Calculated properties

WMoS2Se2 (P3m1) by PBE+D3(BJ) -> unit-cell parameter a 3.214 Å, lattice constant c 12.45 Å
rock-salt TiC, substitutional N on the C site (N(C)), sublattice concentration 1/16 by GGA-PBEsol -> N(E) within ~0.4 eV of EF 0.169 states/eV per atom
In3GaTe4 (I-42m), (100) surface, 4.1 Å film by PET-MAD-S 1.6 (machine-learned potential) -> surface energy γ 0.21 J m⁻²
ordered Cd0.75Zn0.25S (P-43m), neutral Cd vacancy (V(Cd)), 32-atom supercell by r²SCAN -> mean radial displacement of the defect's first coordination shell (positive outward) -0.110 Å, maximum host-atom displacement Δr_max 0.137 Å
Si2CGe (Pm), neutral C vacancy (V(C)) (site 2 of 3), 24-atom supercell by GFN1-xTB (tight binding) -> N(E) within ~0.4 eV of EF 0.189 states/eV per atom
NbTi3Si4 (Pmmm), neutral Ti-on-Si antisite (site 1 of 2), 32-atom cell by GGA-PBE -> mean radial displacement of the defect's first coordination shell (positive outward) -0.010 Å, maximum host-atom displacement Δr_max 0.168 Å
(11-20) TaCu surface (R-3m), t_film = 8.3 Å by MACE-MPA-0 (machine-learned potential) -> surface energy γ 1.83 J m⁻²
Sc2AsPO8 (I-4m2), neutral Sc vacancy (V(Sc)) (site 1 of 2), 36-atom supercell by DFT-LDA -> total spin magnetic moment of the cell 2.976 μB, largest atomic spin magnetic moment 0.466 μB
ordered Ta0.5Nb0.5N (Pmma), neutral Nb vacancy (V(Nb)), 32-atom supercell by DFT-LDA -> N(E) within ~0.4 eV of EF 0.240 states/eV per atom
TaNb2Co3Ge2Si (Amm2) by GGA-PBEsol -> ΔEf -0.54 eV per atom
(100) ordered Ga0.6Al0.4Sb surface (I-4m2), t_film = 8.8 Å by PBE+D3(BJ) -> CBM depth below vacuum 3.85 eV
(110) Ba3ZnP2S surface (P4/mmm), t_film = 16.5 Å by GGA-PBEsol (remark: doubtful: it includes the strain energy of another functional's geometry) -> surface energy γ 0.45 J m⁻²
chalcopyrite MgSiN2 (I-42d), (110) surface, 4.9 Å film by DFT-LDA -> IP 5.15 eV
GaAlInN3 (P3m1), neutral Ga vacancy (V(Ga)), pure-element reservoirs, 24-atom supercell by AM05 (remark: doubtful: it includes the strain energy of another functional's geometry) -> formation energy E_f 5.09 eV
(010) Si3Ge2Sn surface (Imm2), 4.0 Å thick hydrogen-passivated film by GGA-PBEsol -> IP 4.74 eV
ordered ZnS0.5Se0.5 (P3m1) by PBE+D4 -> calculated smallest valence-to-conduction band gap at the same k-point 1.542 eV